Within r2SCAN molecular dynamics, the recoil ejection of F from the surface of pristine Al(111) after an uptake of 3.6 F atoms nm⁻² (0.83 nm² slab at 0 K, outermost F with 1 bond to substrate Al, launched at 7.732 eV along the outward normal, single run) is found to have an E_⊥(F) at t = 6.33 fs of 6.06 eV, an E_⊥(F) at t = 13.78 fs of 4.11 eV, an E_⊥(F) at t = 21.23 fs of 2.89 eV, an E_⊥(F) at t = 32.03 fs of 1.88 eV, an E_⊥(F) at t = 44.91 fs of 1.39 eV and an E_⊥(F) at t = 59.46 fs of 1.14 eV.
Within r2SCAN molecular dynamics, the recoil ejection of F from the surface of amorphous HfO2 with 6.7 OH per nm², then with OH replaced by F at 3.3 per nm² (F sitting 1.93 Å below the top atom, 2-fold coordinated to substrate Hf, one run after a 9.932 eV kick straight out along the normal, lateral cell area 1.19 nm², 0 K) (remark: the fragment may still share charge with the slab where its flight was stopped; a learned potential made the glass) is found to have an E_⊥(F) at t = 5.42 fs of 9.36 eV, an E_⊥(F) at t = 11.14 fs of 7.87 eV, an E_⊥(F) at t = 16.38 fs of 6.34 eV, an E_⊥(F) at t = 23.51 fs of 4.78 eV, an E_⊥(F) at t = 31.67 fs of 3.70 eV and an E_⊥(F) at t = 39.13 fs of 3.07 eV.